| Compound | Space group | Method | Energy of mixing from ZnO and MgO in the F-43m structure [meV/atom] |
|---|---|---|---|
| Mg3ZnO4 | P-43m | rigid-ion Morse (force field) | -0.170 |